DFT results

## theta-aluminum oxide, Ga interstitial (Gaᵢ), in the lowest-lying minimum on its diffusion path
HSE06 results
remark: a rival form or path lies close; not checked against measurements
lowest principal value of the elastic dipole tensor for q = +3, E_F = E_VBM (positive = expansive): 9.8 eV
middle of the three eigenvalues of the elastic dipole P, charge state q = +3, Fermi level pinned at the VBM, P > 0 for expansion: 22.4 eV
highest principal component of the elastic dipole tensor, P_max (charge state +3, Fermi level at the valence band maximum, positive for expansion of the host): 24.3 eV